Computed values

low-cristobalite SiO2 (101) facet terminated by single silanols at 4.9/nm², surface O atom (bonded to Si, and to Hf of the adsorbate; 0.4 Å below the adsorbate-free surface's top heavy atom) beside the adsorbed product of the step O-Hf(C5H5)(NMe2)2* + H2O → O-Hf(NMe2)2(OH)* + CpH (earlier: HfCp(NMe2)3 binds at O-H and loses NMe2 as HNMe2), adsorption density 0.61 nm⁻² / PBEsol ΔSCF on r2SCAN+rVV10 geometries (remark: its lab check passed, but had no case like this; the product may have lower forms) / O 1s core-level binding energy (CLBE, from the surface's pre-adsorption vacuum level, aligned to one measured peak) 536.97 eV / O 1s BE shift from the substrate signal -0.97 eV
bare (0001) surface of α-Al2O3, O atom (in CHO2; bonded to C, and to Al of the surface) of reacted HCOOH (split into CHO2 (on Al) and H (on O)), adsorption density 0.73 nm⁻² / HSE06 ΔSCF on r2SCAN+rVV10 geometries (remark: other products may be lower) / O 1s core-level binding energy (CLBE, from the surface's pre-adsorption vacuum level, aligned to one measured peak) 537.22 eV / O 1s BE shift from the substrate signal 1.99 eV
hydroxylated m-HfO2(-111) with terminal and bridging OH coverages of 2.3 and 2.3 nm⁻², surface O atom (bonded to 3 Hf, and to Mo of the adsorbate; 1.1 Å below the adsorbate-free surface's top heavy atom) beside the adsorbed product of the step O-H* + MoOCl4 → O-MoOCl3* + HCl, adsorption density 0.76 nm⁻² / PBEsol ΔSCF on r2SCAN+rVV10 geometries (remark: its lab check passed, but had no case like this; the product may have lower forms) / O 1s core-level binding energy (CLBE, from the surface's pre-adsorption vacuum level, aligned to one measured peak) 535.34 eV / O 1s BE shift from the substrate signal 0.00 eV